gas-phase RuH2Cl2···AlH3 adduct formed prior to ligand exchange to RuH3Cl and AlH2Cl, triplet
functional: ωB97X-D3(BJ)
Mayer bond order of the extra hydrogen–aluminum bond connecting the two reactant fragments: 0.42
sum of Hirshfeld atomic charges Σq over the fragment from reactant 1: -0.23 e
integrated spin density on the atoms of reactant 1: 1.84